DFT results

- diamond cubic silicon (space group Fd-3m, #227), O_i-Al_Si, net spin 1 μB at charge 0 and 0 μB at charge -1: HSE06 (remark: one charge is never the lowest (negative U); such values missed their lab check) effective harmonic phonon energy of the q = 0 potential energy curve in the 0/-1 configuration coordinate diagram 22 meV, lattice relaxation energy in charge state -1, starting from the relaxed structure of charge state 0 0.26 eV, Huang–Rhys factor S for relaxation in charge state -1 from the geometry of charge state 0 9.0, effective harmonic phonon energy of the q = -1 potential energy curve in the 0/-1 configuration coordinate diagram 29 meV, full width at half maximum of the emission band at 0 K for electron capture at charge 0 0.20 eV
- zinc-blende ZnS (space group F-43m), vacancy of Zn, net spin 1 μB at charge +1 and 0 μB at charge 0: DD-r2SCAN (remark: such values missed their lab check) effective harmonic phonon energy of the q = +1 potential energy curve in the +1/0 configuration coordinate diagram 16 meV, lattice relaxation energy in charge state 0, starting from the relaxed structure of charge state +1 0.51 eV, Huang–Rhys factor S for relaxation in charge state 0 from the geometry of charge state +1 27, effective harmonic phonon energy of the q = 0 potential energy curve in the +1/0 configuration coordinate diagram 17 meV, full width at half maximum of the emission band at 0 K for electron capture at charge +1 0.26 eV
- hafnon (hafnium orthosilicate), Mn_Hf, net spin 4 μB at charge +1 and 3 μB at charge 0: r2SCAN (remark: the spin is unsure; such values missed their lab check) effective harmonic phonon energy of the q = +1 potential energy curve in the +1/0 configuration coordinate diagram 27 meV, lattice relaxation energy in charge state 0, starting from the relaxed structure of charge state +1 0.66 eV, Huang–Rhys factor S for relaxation in charge state 0 from the geometry of charge state +1 14, effective harmonic phonon energy of the q = 0 potential energy curve in the +1/0 configuration coordinate diagram 33 meV, full width at half maximum of the emission band at 0 K for electron capture at charge +1 0.49 eV
- wurtzite gallium(III) nitride (space group P63mc, #186), F_i-Li_Ga, net spin 1 μB at charge 0 and 0 μB at charge -1: r2SCAN (remark: the same atoms are lower as another defect; such values missed their lab check) effective harmonic phonon energy of the q = 0 potential energy curve in the 0/-1 configuration coordinate diagram 31 meV, lattice relaxation energy in charge state -1, starting from the relaxed structure of charge state 0 0.61 eV, Huang–Rhys factor S for relaxation in charge state -1 from the geometry of charge state 0 14, effective harmonic phonon energy of the q = -1 potential energy curve in the 0/-1 configuration coordinate diagram 39 meV, full width at half maximum of the emission band at 0 K for electron capture at charge 0 0.42 eV
- MgO (space group Fm-3m), C on O's site, net spin 1 μB at charge +5 and 0 μB at charge +4: r2SCAN (remark: it has rearranged away from the named sites; one charge is never the lowest (negative U); an unsure charge correction; one charge would lose its carrier to a band; such values missed their lab check) effective harmonic phonon energy of the q = +5 potential energy curve in the +5/+4 configuration coordinate diagram 74 meV, lattice relaxation energy in charge state +4, starting from the relaxed structure of charge state +5 1.70 eV, Huang–Rhys factor S for relaxation in charge state +4 from the geometry of charge state +5 21, effective harmonic phonon energy of the q = +4 potential energy curve in the +5/+4 configuration coordinate diagram 79 meV, full width at half maximum of the emission band at 0 K for electron capture at charge +5 0.86 eV
- m-zirconium oxide, O_i, net spin 1 μB at charge +1 and 0 μB at charge 0: DD-r2SCAN (remark: one charge is never the lowest (negative U); one vibration describes it poorly; such values missed their lab check) effective harmonic phonon energy of the q = +1 potential energy curve in the +1/0 configuration coordinate diagram 26 meV, Huang–Rhys factor S for relaxation in charge state 0 from the geometry of charge state +1 51, effective harmonic phonon energy of the q = 0 potential energy curve in the +1/0 configuration coordinate diagram 33 meV, full width at half maximum of the emission band at 0 K for electron capture at charge +1 0.43 eV
- HfO2 (hafnium dioxide) (space group Pca21, #29), La_Hf, net spin 1 μB at charge 0 and 0 μB at charge -1: r2SCAN (remark: the same atoms are lower as another defect; such values missed their lab check) effective harmonic phonon energy of the q = 0 potential energy curve in the 0/-1 configuration coordinate diagram 22 meV, lattice relaxation energy in charge state -1, starting from the relaxed structure of charge state 0 1.13 eV, Huang–Rhys factor S for relaxation in charge state -1 from the geometry of charge state 0 32, effective harmonic phonon energy of the q = -1 potential energy curve in the 0/-1 configuration coordinate diagram 30 meV, full width at half maximum of the emission band at 0 K for electron capture at charge 0 0.57 eV
- wurtzite aluminum nitride, Y_Al, net spin 1 μB at charge +1 and 0 μB at charge 0: r2SCAN (remark: one charge would lose its carrier to a band; such values missed their lab check) effective harmonic phonon energy of the q = +1 potential energy curve in the +1/0 configuration coordinate diagram 27 meV, lattice relaxation energy in charge state 0, starting from the relaxed structure of charge state +1 0.55 eV, Huang–Rhys factor S for relaxation in charge state 0 from the geometry of charge state +1 12, effective harmonic phonon energy of the q = 0 potential energy curve in the +1/0 configuration coordinate diagram 35 meV, full width at half maximum of the emission band at 0 K for electron capture at charge +1 0.46 eV
- sinoite (disilicon dinitride oxide), Sc_Si, net spin 2 μB at charge +1 and 1 μB at charge 0: HISS (remark: such values missed their lab check) effective harmonic phonon energy of the q = +1 potential energy curve in the +1/0 configuration coordinate diagram 63 meV, lattice relaxation energy in charge state 0, starting from the relaxed structure of charge state +1 1.14 eV, Huang–Rhys factor S for relaxation in charge state 0 from the geometry of charge state +1 15, effective harmonic phonon energy of the q = 0 potential energy curve in the +1/0 configuration coordinate diagram 70 meV, full width at half maximum of the emission band at 0 K for electron capture at charge +1 0.71 eV
- alpha-Al2O3 (space group R-3c), Li on Al's site, net spin 0 μB at charge 0 and 1 μB at charge -1: HSE06 (remark: one vibration describes it poorly; such values missed their lab check) effective harmonic phonon energy of the q = 0 potential energy curve in the 0/-1 configuration coordinate diagram 109 meV, Huang–Rhys factor S for relaxation in charge state -1 from the geometry of charge state 0 100, effective harmonic phonon energy of the q = -1 potential energy curve in the 0/-1 configuration coordinate diagram 51 meV
- alpha-quartz silicon dioxide (space group P3221, #154), Va_Si-P_Si, net spin 2 μB at charge +1 and 1 μB at charge 0: r2SCAN (remark: one vibration describes it poorly; such values missed their lab check) effective harmonic phonon energy of the q = +1 potential energy curve in the +1/0 configuration coordinate diagram 52 meV, effective harmonic phonon energy of the q = 0 potential energy curve in the +1/0 configuration coordinate diagram 62 meV
- cubic yttrium(III) oxide, Zn_Y, on the Y site with 6 O neighbours at a mean 2.28 Å, net spin 2 μB at charge +1 and 1 μB at charge 0: r2SCAN (remark: the same atoms are lower as another defect; such values missed their lab check) effective harmonic phonon energy of the q = +1 potential energy curve in the +1/0 configuration coordinate diagram 27 meV, lattice relaxation energy in charge state 0, starting from the relaxed structure of charge state +1 0.68 eV, Huang–Rhys factor S for relaxation in charge state 0 from the geometry of charge state +1 15, effective harmonic phonon energy of the q = 0 potential energy curve in the +1/0 configuration coordinate diagram 35 meV, full width at half maximum of the emission band at 0 K for electron capture at charge +1 0.40 eV